{"compound": "proton dissociation step [IrCl(H₂O)₅]^2+ <=> [IrCl(OH)(H₂O)₄]^+ + H^+ in water", "method": "r²SCAN-D4/SMD//B3LYP-D4 with 12 explicit outer waters", "remark": "the same calculation in ωB97M-V/SMD missed its lab check; the method's mean absolute error on like measurements is 2.6 log units", "pK_a at 25 °C": 1.3}
{"compound": "acid dissociation [Te(OH)₆] ⇌ [TeO(OH)₅]⁻ + H⁺ in water", "method": "ωB97M-V/C-PCM//B3LYP-D4 with no outer waters and a literature proton hydration energy", "remark": "the same calculation in ωB97M-V/SMD missed its lab check", "pK_a at 25 °C": 8.6}